Simulation summary

| crystal | space group | method | remark | formation energy referenced to the P31c phases of Si3P4 and Ge3P4 [meV per atom] |
|---|---|---|---|---|
| ordered Si2.5Ge0.5P4 | Cc, #9 | DFT-HSE06 | doubtful: it includes the strain energy of another functional's geometry | 3.334 |